According to HSE06 hybrid DFT, Tl2PbCl4 (I-42d) has a theoretical smallest direct gap of 3.63 eV.